Computed values

Ge5C7 (space group Cm, No. 8), P = 4 GPa by PET-OMat-S (machine-learned potential) -> volume 12.3 Å³/atom
MoSeTe (space group P-3m1, No. 164) by GW (G0W0 from PBE) -> calculated smallest direct gap 1.424 eV
Ti3NbO8 (space group P2/m, No. 10), (100) in-plane biaxial strain of +3% by PW91 -> calculated band gap 0.00 eV
Cr2F3Cl3, sheet, uniaxial strain ε_yy = +0.8%, y in-plane and ⊥ shortest lattice vector by PBE -> net moment 0.75 μB/atom